Computed values

Within r²SCAN, rhombohedral GaMo4S8 is found to have a magnetisation of 0.050 T.